First-principles data

Li2TiO3 (C2/m), ordered, space group C2/m, 39% unlike pairs
functional: RPBE
remark: doubtful: it includes the strain energy of another functional's geometry
energy relative to the C2/c order: 207.7 meV/atom